Simulation summary

binary-encounter-Bethe (BEB) theory on Hartree-Fock orbitals with an ωB97M-V threshold gives gaseous CuH(hfac) (name: (hexafluoroacetylacetonato)hydridocopper) (remark: not checked against measurements; Hartree-Fock's electronic state may differ from DFT's) a peak electron-impact TICS of 17.3 Å² and an electron energy E_max at peak ionization cross section of 114 eV.
r²SCAN+rVV10 predicts that HfCp(NMe2)3 adsorbed on bare CoSi2(111), ending in a Si-Co-Si trilayer (coverage 0.91 per nm², intact) has a shortest N-Si bond length between adsorbate and surface of 1.88 angstrom, a largest change in hafnium-nitrogen bond length on adsorption of 0.287 angstrom, a largest change in hafnium-carbon bond length on adsorption of 0.169 angstrom and a largest change in carbon-nitrogen bond length on adsorption of 0.040 angstrom.